DFT results

r2SCAN+rVV10 with HSE06 band edges gives RbLaO2(0001) on top of Ca4P2O(001), fit 2 a valence offset (film less substrate) of 0.997 eV and a conduction offset (film less substrate) of 3.71 eV.

r2SCAN+rVV10 with HSE06 band edges predicts that GaAs(110) on top of cubic CdS(110) has a valence offset (film less substrate) of 1.39 eV and a conduction offset (film less substrate) of 0.590 eV.

r2SCAN+rVV10 with HSE06 band edges gives Imm2 SrSi6N8(100) on R-3c Fe2O3(10-11) a valence offset (film less substrate) of 0.739 eV and a conduction offset (film less substrate) of 1.74 eV.

r2SCAN+rVV10 with HSE06 band edges gives F-43m AlSb(110) on I-42d AgGaS2(101) a valence offset (film less substrate) of 1.13 eV and a conduction offset (film less substrate) of 0.412 eV.

r2SCAN+rVV10 with HSE06 band edges gives MgO(100) on top of hexagonal BN(0001) a valence offset (film less substrate) of 0.403 eV and a conduction offset (film less substrate) of 1.58 eV.

r2SCAN+rVV10 with HSE06 band edges predicts that Ge2Sb2Te5(0001) on top of LaOF(101) has a valence offset (film less substrate) of 2.31 eV and a conduction offset (film less substrate) of -3.75 eV.

r2SCAN+rVV10 with HSE06 band edges predicts that P41212 MgAs4(100) on F-43m CdTe(110) has a valence offset (film less substrate) of 0.168 eV and a conduction offset (film less substrate) of 0.279 eV.

r2SCAN+rVV10 with HSE06 band edges gives F-43m InP(110) on F-43m NbFeSb(110) a valence offset (film less substrate) of -0.812 eV and a conduction offset (film less substrate) of -0.686 eV.

r2SCAN+rVV10 with HSE06 band edges gives InSe(0001) [P-6m2] on top of BaAl2O4(0001) a valence offset (film less substrate) of 1.14 eV and a conduction offset (film less substrate) of -3.40 eV.

r2SCAN+rVV10 with HSE06 band edges predicts that AlN(10-10) on top of Cu2CdSiS4(110) has a valence offset (film less substrate) of -1.82 eV and a conduction offset (film less substrate) of 1.46 eV.

r2SCAN+rVV10 with HSE06 band edges gives LiF(100) on top of BaMoO4(001) a valence offset (film less substrate) of -1.47 eV and a conduction offset (film less substrate) of 4.85 eV.

r2SCAN+rVV10 with HSE06 band edges predicts that polar orthorhombic ZrO2(210) on top of NaNO3(10-11) has a valence offset (film less substrate) of 0.752 eV and a conduction offset (film less substrate) of 1.12 eV.

r2SCAN+rVV10 with HSE06 band edges gives GaPO4(10-10) on top of rhombohedral Ga2O3(01-12), fit 2 a valence offset (film less substrate) of -2.19 eV and a conduction offset (film less substrate) of -0.114 eV.

r2SCAN+rVV10 with HSE06 band edges gives LuTaO4(010) on top of SrS2(112) a valence offset (film less substrate) of -3.73 eV and a conduction offset (film less substrate) of -0.400 eV.

r2SCAN+rVV10 with HSE06 band edges predicts that Pnma CaZrO3(010) on Pca21 Bi2MoO6(110) has a valence offset (film less substrate) of -0.126 eV and a conduction offset (film less substrate) of 2.46 eV.

r2SCAN+rVV10 with HSE06 band edges gives CaF2(111) on top of RbTmS2(0001) (remark: 4f levels left out) a valence offset (film less substrate) of -6.97 eV and a conduction offset (film less substrate) of -0.664 eV.

r2SCAN+rVV10 with HSE06 band edges gives SrS(100) on top of NaMgAs(001) a valence offset (film less substrate) of -1.34 eV and a conduction offset (film less substrate) of 0.320 eV.

r2SCAN+rVV10 with HSE06 band edges predicts that Fm-3m KCl(110) on Pnma LaGaO3(001) has a valence offset (film less substrate) of -0.836 eV and a conduction offset (film less substrate) of 0.254 eV.

r2SCAN+rVV10 with HSE06 band edges gives CaO(100) on top of CsS(011) a valence offset (film less substrate) of -1.45 eV and a conduction offset (film less substrate) of 1.16 eV.

r2SCAN+rVV10 with HSE06 band edges predicts that CaF2(111) on top of TeO2(110) has a valence offset (film less substrate) of -3.04 eV and a conduction offset (film less substrate) of 2.32 eV.

r2SCAN+rVV10 with HSE06 band edges gives Pnna BiNbO4(010) on Pca21 ZrO2(210) a valence offset (film less substrate) of 0.291 eV and a conduction offset (film less substrate) of -1.07 eV.

r2SCAN+rVV10 with HSE06 band edges predicts that TiO2(112) [I4_1/amd] on top of t-ZrO2(100) has a valence offset (film less substrate) of -0.433 eV and a conduction offset (film less substrate) of -2.53 eV.

r2SCAN+rVV10 with HSE06 band edges gives Fm-3m CaS(100) on P4/nmm NdOCl(001), fit 2 (remark: 4f levels left out) a valence offset (film less substrate) of 2.78 eV and a conduction offset (film less substrate) of 0.237 eV.

r2SCAN+rVV10 with HSE06 band edges predicts that Pnma CaTiO3(001) on Pnma GdAlO3(100), fit 4 (remark: 4f levels left out) has a valence offset (film less substrate) of -0.166 eV and a conduction offset (film less substrate) of -3.08 eV.